ZrCd₃ (Pm3̄m, #221) by TM → N(E) within ~0.2 eV of EF 0.812 states/eV per atom, average vF 3.909 10⁵ m/s
Ga₂SSeTe (010) surface (Cc, #9), 13.7 Å film by HSE06 → calculated band gap 1.75 eV
Sc5Co (C2/m), (100) surface, 15.2 Å film by HSEsol → N(E) within ~0.2 eV of EF 0.898 states/eV per atom
AgGaSeTe (I2₁2₁2₁, #24), arsenic incorporated on the tellurium sublattice (As_Te), 1 in 8 by r2SCAN+D3(BJ)-ATM → energy of substitution 1.07 eV
SrMgPdGe₂ (100) surface (I4̄m2, #119), 6.4 Å film by HSE12s → calculated band gap 0.00 eV
Ta₂Ti₃NbMo₁₀ (Amm2, #38) by MACE-MPA-0 (machine-learned potential) → transverse elastic wave velocity in the polycrystal 2.588 km s⁻¹, ΘD (elastic) 343.2 K
CaVO₃, thin (100)-oriented layer, about 8 Å thick, with Se for the outermost O by r2SCAN (remark: doubtful) → work function Φ 5.08 eV
Mg4IrPtAl2 (P-6m2) by PBEsol → N(E) within ~0.4 eV of EF 0.446 states/eV per atom
strontium iodide (R3̄m, #166), 2D sheet, 2 layers by rVV10 → harmonic average of the effective mass of holes over crystal directions 2.425 m₀
MgLaSn (P63/mmc), neutral Mg-on-Sn antisite, 36-atom cell, from the pure elements by r2SCAN+D3(BJ) → formation energy 1.90 eV
Al₅P₃As₂ (C2, #5) by PBEsol → longitudinal wave speed cL in a polycrystal 6.875 km s⁻¹, transverse elastic wave velocity in the polycrystal 3.833 km s⁻¹, ΘD (elastic) 457.3 K
PdZn₃ (C2/m, #12), neutral nitrogen interstitial defect (Nᵢ), 32-atom cell, Pd-rich by r2SCAN+rVV10 (remark: doubtful) → formation energy 1.69 eV